Calculated properties

Ge diffusion along the coincidence interface of Rh(111) with Ti-terminated TiN(111), matched at 16:13 surface cells, rotated by 13.9°, TiN strained by -0.4% and -0.4% by r2SCAN meta-GGA (remark: this method missed its lab check; an idealized interface; metastable, as the host can rebuild around the defect) -> vacancy-mediated migration barrier of substitutional Ge on Rh sites along [-101], as an Ge–vacancy pair 1.53 eV, vacancy-mediated migration barrier of substitutional Ge on Rh sites along [1-21], as an Ge–vacancy pair 1.53 eV